DFT results

Task: estimate the HSE06 on r2SCAN geometries result for the 24 Zn atoms in non-crystalline InGaZnO4 formed by cooling at 3 kelvin per picosecond (undefected host, quenched structure no. 7) (remark: such values missed their lab check; a learned potential made the glass).
Answer: ⁶⁷Zn C_Q magnitude averaged over all sites 21.6 MHz, mean absolute ⁶⁷Zn quadrupolar coupling constant C_Q over the 21 sites coordinated by 4 O atoms 22.5 MHz and mean absolute ⁶⁷Zn quadrupolar coupling constant C_Q over the 3 sites coordinated by 5 O atoms 15.7 MHz

Q: What does HSE06 on r2SCAN geometries give for Si3Ge (P-4m2) at a substitutional As doping level of 1.5×10²¹/cm³ (4.17% of Si positions) (ordered alloy, periodic array of neutral dopants, site beside 2 Si and 2 Ge, at the undoped r2SCAN lattice, site symmetry mm2, no spin-orbit coupling) (remark: not checked against measurements)?
A: The theoretical forbidden energy gap of the dopant-free host is 0.905 eV.

Q: What does r2SCAN+rVV10//rev-vdW-DF2 give for the reaction Ti(CH3CH(CH3)O)(NH)* → Ti(CH3CH(CH3)OH)N* on N/Ti-terminated TiN(100) (remark: the same calculation in rev-vdW-DF2 missed its lab check)?
A: The forward activation barrier from the adsorbed reactant is 2.46 eV.

Task: estimate the LAK + a Boltzmann-Landauer line model result for a polycrystalline bcc W interconnect line with a 1 nm nonconducting liner (trench twice as deep as wide, 295 K, diffuse walls, grain length three times the conductor's width) (remark: not checked against measurements; some of the line model's inputs missed their lab checks).
Answer: line resistance (12 nm trench width) 851 Ω/μm

Q: What does ωB97X-D3(BJ) give for gaseous PtCl2(CO)2 (name: dicarbonyldichloroplatinum)?
A: The zero point energy (ZPE) is 0.541 eV, the lowest harmonic wavenumber ν̃_min is 83 cm-1 and the highest harmonic frequency is 2276 cm-1.

Q: What does HSE06 on r2SCAN geometries give for a Ga atom (bonded to 4 O; 3.81 Å from the defect) at an O vacancy (charge +2; the missing O was bonded to 1 In and 2 Ga; nearest metals Ga at 1.9 Å, In at 2.5 Å, Ga at 2.7 Å, In at 3.4 Å and Ga at 3.5 Å) in amorphous In-Ga oxide (In:Ga = 1:1) (remark: such values missed their lab check; a learned potential made the glass; includes a lasting rearrangement of the glass)?
A: The ⁷¹Ga QCC (C_Q) is 23.6 MHz.

Q: What does transition-state theory on optB88-vdW//r2SCAN+rVV10 give for MoCl5 adsorbed on a full inhibitor layer of 3-hexyne (bound by hexyne + H* → C6H11*; 2.7 per nm²), less one molecule per cell, on amorphous MoO3 with an OH density of 4.1 nm⁻², as a model of native Mo oxide (1.46 nm² supercell) (remark: not checked against measurements; one patch of a glass that a learned potential made; with estimated vibrations)?
A: The Arrhenius activation energy of molecular desorption at 400 °C is 0.99 eV, the common logarithm of k_des in s⁻¹ for the molecularly adsorbed species leaving intact at 250 °C is 9.3, the common logarithm of k_des in s⁻¹ for the molecularly adsorbed species leaving intact at 400 °C is 11.5 and the common logarithm of k_des in s⁻¹ for the molecularly adsorbed species leaving intact at 550 °C is 12.8.

Task: estimate the r²SCAN result for interstitial H near the interface of Si3N4 on the polar faces of Al0.25Ga0.75N (1.4 Å into the amorphous Si3N4 from interface 1, the metal face, (0001), of Al0.25Ga0.75N against Si3N4, bonded to 1 N at charge +1, bonded to 1 Si at charge -1) (remark: one site in one model; one charge is only metastable; the H stays a proton, with its electrons on the stack's own atoms; the same calculation in HSE06 missed its lab check).
Answer: Fermi level position above the Al0.25Ga0.75N VBM where the stable charge state changes between +1 and 0 3.31 eV

Task: estimate the r²SCAN result for tetragonal YAu2 in I4/mmm.
Answer: a-axis length 3.7261 Å and c lattice constant 9.017 Å
In experiments on it, a = 3.691, c = 8.959 Å (MoSi2 type).

Q: What does HISS give for a vacancy of Si in Si2N2O in Cmc21 (net spin 1 μB at charge +1 and 0 μB at charge 0) (remark: such values missed their lab check)?
A: The relaxation energy in charge state +1, from the equilibrium geometry of charge state 0 is 1.13 eV, the S (q = +1, from the q = 0 geometry) is 20, the ħΩ (charge +1, +1/0 configuration coordinate) is 48 meV, the relaxation energy in charge state 0, from the equilibrium geometry of charge state +1 is 1.22 eV, the S (q = 0, from the q = +1 geometry) is 21 and the ħΩ (charge 0, +1/0 configuration coordinate) is 52 meV.

Q: What does PBEsol on r2SCAN geometries give for Co_i in amorphous GeSe2 (mean of per-cell minimum-energy sites) (remark: not checked against measurements; a learned potential made the glass; the guest binds to a flaw of the glass in some cells; charge or spin leaves the guest in some cells; this method may prefer other sites)?
A: The (-/0) defect level above the top of the valence band is 0.85 eV.

Q: What does HSE06 give for a germanium interstitial (Ge_{i}) in Ge-I (at the measured lattice, charge +1, spin 1/2, about Cs symmetry, nucleus: Ge with 6 Ge at 2.47 to 2.88 Å, part of the defect, 2.49 Å from the atom with the most spin) (remark: this charge is never the stable one; the isotropic part lacks core polarization)?
A: The ⁷³Ge A-tensor principal component with the smallest absolute value is -6.03 MHz, the intermediate-magnitude principal value of the ⁷³Ge hyperfine tensor is 8.27 MHz and the largest-magnitude principal value of the ⁷³Ge hyperfine tensor is 9.50 MHz.